DFT results

r²SCAN+U gives HfMnO$_{3}$ [Ibca, No. 73] a D$_{calc}$ of 7.53 g/cm^3 and a ΔE vs. competing phases of 32 meV/atom. r2SCAN predicts that Mg$_{4}$O$_{14}$Sn$_{5}$ [P$\bar{1}$, No. 2] has a D$_{calc}$ of 5.74 g/cm^3, a ΔE vs. competing phases of 46 meV/atom and a cohesive energy of the solid of 4.95 eV/atom.